A-lanthanum sesquioxide, substitutional Ge impurity at the La site, charge -2, spin 1/2, about C1 symmetry, nucleus: La with 7 O at 2.34 to 2.88 Å and 1 Ge at 3.25 Å, 3.25 Å from the atom with the most spin by DD-PBE0 on HSE06 geometries (remark: this charge is never the stable one; the isotropic part lacks core polarization) → isotropic ¹³⁹La hyperfine coupling a -9.03 MHz, axial ¹³⁹La hyperfine coupling b (A∥ = a + 2b) 0.84 MHz